Calculated properties

the reaction MoO2(acac)2* → MoO2(CH3C(O)CC(CH3)O)(acac)* + H* on Mo(110) precovered with 1.1 acac per nm² (1.75 nm² cell, acac: acetylacetonate) was studied in RPBE//rev-vdW-DF2 (remark: the barrier may be far too high, as the path may not begin at the reactant's lowest pose; the search may have missed a lower arrangement of the layer; the clean surface's value is doubtful), where its transition-state energy relative to that on the clean surface, both referenced to the gas phase equals 0.38 eV.
Within optB88-vdW//rev-vdW-DF2, the HCOOH* → HCO* + OH* elementary step on ruthenium (0001) with 1.3 1,3-cyclohexadiene molecules per square nanometre (1.59 nm² cell, chd: 1,3-cyclohexadiene) (remark: the same calculation in rev-vdW-DF2 missed its lab check on clean surfaces' barriers; the search may have missed a lower arrangement of the layer; the clean surface's cell may differ in width) is found to have a transition-state energy relative to that on the clean surface, both referenced to the gas phase of -0.08 eV.
the conversion of surface-bound O2 to 2 O adatoms on the Rh(211) facet with an EtCp surface density of 1.7 per nm² (simulation cell of 1.78 nm² in the surface plane) was studied in r2SCAN+rVV10//rev-vdW-DF2 (remark: the same calculation in rev-vdW-DF2 missed its lab check on clean surfaces' barriers; the slab's lower magnetic state isn't used; the clean surface's value is doubtful; the clean surface's cell may differ in width), where its transition-state energy relative to that on the clean surface, both referenced to the gas phase equals -0.22 eV.